Task: estimate the r2SCAN result for CsLa(SeO$_{3}$)$_{2}$ [C2/c, No. 15].
Answer: mean atoms-in-molecules (AIM) charge on Cs 0.89 e, mean atoms-in-molecules (AIM) charge on La 2.28 e, mean atoms-in-molecules (AIM) charge on Se 2.00 e and mean atoms-in-molecules (AIM) charge on O -1.20 e

Task: estimate the r2SCAN result for Ca2AuO2Cl [R-3m].
Answer: mean atoms-in-molecules (AIM) charge on Ca 1.58 e, mean atoms-in-molecules (AIM) charge on Au 0.24 e, mean atoms-in-molecules (AIM) charge on O -1.28 e and mean atoms-in-molecules (AIM) charge on Cl -0.84 e

Q: What does r2SCAN+rVV10 give for K$_{2}$AgU$_{3}$Se$_{8}$ [Cm, No. 8]?
A: The mean atoms-in-molecules (AIM) charge on K is 0.83 e, the mean atoms-in-molecules (AIM) charge on Ag is 0.39 e, the mean atoms-in-molecules (AIM) charge on U is 1.99 e and the mean atoms-in-molecules (AIM) charge on Se is -1.00 e.

Task: estimate the r2SCAN result for Ge$_{19}$P$_{4}$Br$_{4}$ [P-43n, No. 218].
Answer: mean atoms-in-molecules (AIM) charge on Ge 0.26 e, mean atoms-in-molecules (AIM) charge on P -0.59 e and mean atoms-in-molecules (AIM) charge on Br -0.66 e

Task: estimate the r2SCAN+U result for Ba2FePtO6 [R-3m].
Answer: mean atoms-in-molecules (AIM) charge on Ba 1.62 e, mean atoms-in-molecules (AIM) charge on Fe 1.87 e, mean atoms-in-molecules (AIM) charge on Pt 1.73 e and mean atoms-in-molecules (AIM) charge on O -1.14 e

Task: estimate the r2SCAN result for Sc8C3OS3 [R-3m].
Answer: mean atoms-in-molecules (AIM) charge on Sc 1.65 e, mean atoms-in-molecules (AIM) charge on C -2.37 e, mean atoms-in-molecules (AIM) charge on O -1.51 e and mean atoms-in-molecules (AIM) charge on S -1.51 e

Task: estimate the r2SCAN result for LiAcIr$_{2}$Ga$_{2}$ [P-3m1, No. 164].
Answer: mean atoms-in-molecules (AIM) charge on Li 0.86 e, mean atoms-in-molecules (AIM) charge on Ac 1.72 e, mean atoms-in-molecules (AIM) charge on Ir -1.61 e and mean atoms-in-molecules (AIM) charge on Ga 0.32 e

Task: estimate the r2SCAN result for Ta$_{6}$W$_{5}$Ge [Immm, No. 71].
Answer: mean atoms-in-molecules (AIM) charge on Ta 0.75 e, mean atoms-in-molecules (AIM) charge on W -0.72 e and mean atoms-in-molecules (AIM) charge on Ge -0.90 e